First-principles data

formula, space group, system, method, maximum power factor per unit relaxation time (PF/τ) at 300 K [×10¹⁰ W/(m K² s)], maximum power factor per unit relaxation time (PF/τ) at 600 K [×10¹⁰ W/(m K² s)], maximum power factor per unit relaxation time (PF/τ) at 900 K [×10¹⁰ W/(m K² s)]
Ba1 Ca1 Mg1 P2, "Cmc2_1, No. 36", electron transport, HSE06+SOC, 4.3, 14, 29